DFT results

crystal	space group	case	theory	remark	result	experiment
Ga6AlBAs8	Pm	neutral As-on-Al antisite, 64-atom cell	r2SCAN	-	mean radial shift ⟨Δr⟩ of the defect's first neighbours (negative if inward) 0.118 Å; maximum displacement of a host atom from its unrelaxed position 0.131 Å	-
tetragonal K4H3F	I4/mmm	neutral fluorine vacancy, calculated in a cell of 32 atoms	PBEsol	-	total spin magnetic moment of the cell 1 μB; largest atomic spin magnetic moment 0.011 μB	-
orthorhombic HfMoGe	Pnma	(001) face, 8.3 Å thick layer	r2SCAN+D3(BJ)	-	γ_surf 2.67 J m⁻²	-
rock-salt zinc oxide	-	(110) face, 4.5 Å thick layer	MACE-MPA-0 (machine-learned potential)	-	γ_surf 1.56 J m⁻²	-
tetragonal MoNi8	I4/mmm	-	EAM (force field)	-	bulk modulus B 170 GPa	-
InAlCl6	C2	-	HISS	-	calculated smallest direct gap 6.090 eV	-
rhombohedral TaNb6Co6	R-3m	(10-11) face, 8.4 Å thick layer	r2SCAN	-	calculated VBM–CBM gap 0.00 eV	-
tetragonal MgZr3Co2	P4/mmm	-	PET-OMat-S (machine-learned potential)	-	Hill-averaged shear modulus GH 25.67 GPa; Young's modulus (Voigt–Reuss–Hill average) 69.95 GPa; elastic tensor component C11 131.6 GPa; elastic tensor component C12 82.49 GPa; elastic tensor component C13 65.14 GPa; elastic tensor component C33 95.24 GPa	-
In2GaPSb2	I-4m2	(100) surface, 6.6 Å film	HSE06	-	calculated smallest direct gap 0.992 eV	-
monoclinic CdSnGe2O6	C2/c	(010) face, 10.0 Å thick layer	HSE06	-	calculated smallest direct gap 2.481 eV	-
alpha-quartz silica	-	-	HSE06@PBE	-	calculated max. energy gap near EF 7.794 eV; calculated HOMO-LUMO energy gap ΔEHL 7.794 eV	band gap 9.0 eV (quartz, approximate)
orthorhombic BeHgS2	Pmn21	-	PET-OMat-S (machine-learned potential)	-	ΔHf -0.52 eV/atom	-
hexagonal VCu2	P6/mmm	(10-10) face, 17.9 Å thick layer	rev-vdW-DF2	doubtful: it includes the strain energy of another functional's geometry	γ_surf 2.54 J m⁻²	-
triclinic Fe3Al2Si3	P-1	substitutional thallium impurity at the aluminum site (15-fold site), site fraction 1/8	PET-MAD-S 1.6 (machine-learned potential)	-	energy of substitution 2.86 eV	-
triclinic US2O9	P-1	substitutional nitrogen impurity at the oxygen site (site 2 of 9), x_N = 5.56%	PBEsol+SOC	-	total spin magnetic moment of the cell 0.973 μB; largest atomic spin magnetic moment 0.592 μB; largest absolute orbital contribution to an atom's magnetic moment 0.139 μB	-
tetragonal BaSrMg2Bi4	I4mm	(100) face, 4.6 Å thick layer	SOGGA	doubtful: it includes the strain energy of another functional's geometry	γ_surf 0.57 J m⁻²	-
tetragonal Pd4Au5	I4/mmm	-	PBEsol	-	bulk modulus B 189 GPa	-
tetragonal CaGa3Al	I4mm	(100) face, 10.8 Å thick layer	HSE06	doubtful: it includes the strain energy of another functional's geometry	γ_surf 0.71 J m⁻²	-
Ti2Te2P	R-3m	sheet, 1 layer	r2SCAN+D3(BJ)	-	mean distance to the closest neighbouring atom 2.593 Å; out-of-plane distance between the outermost atoms 6.284 Å; cell length a 3.621 Å	-
LaPtBi	P63mc	neutral Pt vacancy, 54-atom cell, from the pure elements	HSE06	doubtful: it includes the strain energy of another functional's geometry	defect formation enthalpy ΔHf 1.15 eV	-
orthorhombic Mg2PdO4	Imma	substitutional lithium impurity at the magnesium site (6-fold site), site fraction 1/16	r2SCAN	-	cell length a 5.881 Å; b 6.050 Å; length of lattice vector c 8.543 Å; avg. dopant–NN distance (6 neighbors) 2.086 Å; relative change in volume per atom -0.386 %	-
tetragonal Ca2MgAu	P4/mmm	neutral calcium vacancy, calculated in a cell of 32 atoms	PBEsol	-	average DOS within approximately ±0.4 eV of the Fermi level 0.707 states/eV per atom	-
Mg5ZnGa4	P4/mmm	-	HISS	-	calculated VBM–CBM gap 0.00 eV	-
trigonal CoSi4	P3121	neutral silicon vacancy (site 2 of 3), Si-rich environment, 30 atoms per supercell	PBEsol	-	defect formation enthalpy ΔHf 2.11 eV	-